First-principles data

At the DD-RSH-CAM level, Nb on Si's site in 3C-SiC [F-43m] shows a distance from the Nb atom to its nearest neighbour, C (charge +1) of 2.01 Å and a displacement of the Nb atom from the lattice site (charge +1) of 0.01 Å.